DFT results

Br₈K₃SnTl₃ (space group No. 166) / r2SCAN+rVV10 / electron mass (in the ab plane): 0.84 m_e / electron mass (along c): 0.48 m_e
Bi2O3 (space group Pm) / DFT-r2SCAN / electron mass (along b): 0.72 m_e / electron mass (at 8° from [101]): 1.1 m_e / electron mass (at 23° from [10−1]): 3.0 m_e
Au₃K₇O₂ (space group No. 139) / DFT-r2SCAN / electron mass (in the ab plane): 0.40 m_e / electron mass (along c): 7.5 m_e
RaV(PO4)2 (space group C2/m) / r2SCAN+U / electron mass (along a): 2.2 m_e / electron mass (along b): 5.7 m_e
AgRb₂S₄Ta (space group No. 70) / r2SCAN+rVV10 / electron mass (along a): 1.7 m_e / electron mass (along c): 3.2 m_e / electron mass (along b): 4.7 m_e
CrF₆LiZn (space group No. 163) / r2SCAN+U / electron mass (in the ab plane): 9.0 m_e / electron mass (along c): 2.8 m_e
C₁₇H₁₇N₃O (space group No. 4) / r2SCAN+rVV10 / electron mass (along b): 49 m_e
I₂La₂Pb (space group No. 164) / r2SCAN+rVV10 / electron mass (in the ab plane): 0.30 m_e / electron mass (along c): 0.81 m_e